DFT results

When the reaction In-O-H* + ZnEt2 → In-O-ZnEt* + C2H6 (next cycle's ligand exchange; following O-H* + InMe3 → O-InMe2* + CH4 and then O-InMe2* + H2O → O-InMe(OH)* + CH4 and then O-InMe(OH)* + H2O → O-In(OH)2* + CH4; the grafted In is bonded to one O and one OH of the surface) on (101)-oriented alpha-cristobalite SiO2 with a silanol number of 4.9 OH/nm2 (all single silanols) (slab area 1.63 nm² per cell) is calculated with r2SCAN+rVV10 (remark: this method missed its lab check on barriers; the starting surface has a lower form), the intrinsic activation energy (adsorbed state to transition state) is 0.70 eV, the energy of the activated complex with the isolated reactants taken as zero is -0.08 eV and the overall barrier height including desorption, max(Ej − Ei) over all states i and later states j is 0.70 eV.